First-principles data

Compound & Symmetry & System & Functional & Remark & Result \\
\hline
TiN(111), with a full layer of O in the places of the next N, and H on one O in three & - & C atom (in a molecule with no bond to the surface; bonded to 3 H and N; one of 3 alike) of intact adsorbed NMe3, coverage 1.08 per nm² & RPBE ΔSCF on r²SCAN+rVV10 geometries & its lab check passed, but had no case like this; an idealized termination; the hole is probably overscreened in this small cell; a charge-transfer final state, so the main line may lie higher & C 1s core-level binding energy relative to E_F (calibrated against one experimental peak) 287.50 eV \\
Yb-doped m-ZrO2 (P21/c), 6.25 cat% Yb, with 1.56% compensating O vacancies & - & zero external stress, random alloy modelled by one Zr30Yb2O63 SQS & HSE06 & not checked against measurements; 4f levels left out & calculated energy gap (counting any defect levels) 5.08 eV \\
4H-carborundum & - & W dopant on a C site, 4H, 1×10²⁰ cm⁻³ of neutral W_C(h), relaxed off-center, W_i–V_C-like & PBEsol (partly with r²SCAN force constants) + T-matrix and Boltzmann transport & the same calculation in r2SCAN missed its lab check; from a small supercell, whose images affect the defect strongly & ⟨τ_ph-def⁻¹⟩ at 2 THz (IFC perturbation only) 0.40 ns⁻¹; ⟨τ_ph-def⁻¹⟩ at 3 THz (IFC perturbation only) 2.1 ns⁻¹; ⟨τ_ph-def⁻¹⟩ at 4 THz (IFC perturbation only) 7.7 ns⁻¹; ⟨τ_ph-def⁻¹⟩ at 6 THz (IFC perturbation only) 90 ns⁻¹; ⟨τ_ph-def⁻¹⟩ at 8 THz (IFC perturbation only) 190 ns⁻¹; ⟨τ_ph-def⁻¹⟩ at 12 THz (IFC perturbation only) 170 ns⁻¹ \\
alpha-AlF3 & R-3c & C on F's site & G0W0 from r²SCAN + r²SCAN relaxation energies & a charge may not be stable; an unsure finite-size correction; the host's gap may be too narrow; not converged with the cell's size; not checked against measurements & (2-/3-) level relative to the valence band maximum 12.38 eV \\